First-principles data

| formula | system | theory | remark | result |
|---|---|---|---|---|
| regular Si-O bond near the interface of SiO2 on 4H-SiC(11-20) | 0.2 Å into the 4H-SiC from interface 1, total charge 0, reaction: Si-O + H2O → Si-OH + H-O | r2SCAN+rVV10 | one path at one site in one model; may include a change elsewhere in the stack; not checked against measurements | E_IS relative to neutral site + H2O(g) -0.56 eV; E_TS relative to neutral site + H2O(g) 2.91 eV |
| regular Si-O bond near the interface of SiO2 on GaN(1-100) | 1.3 Å into the amorphous SiO2 from interface 1, total charge 0, reaction: Si-O + H2O → Si-OH + H-O | DFT-r2SCAN | one path at one site in one model; the bonds that change differ from those named; may include a change elsewhere in the stack; not checked against measurements | E_IS relative to neutral site + H2O(g) -0.16 eV; E_TS relative to neutral site + H2O(g) 1.99 eV; ΔE_FS vs. neutral site + H2O(g) -0.50 eV |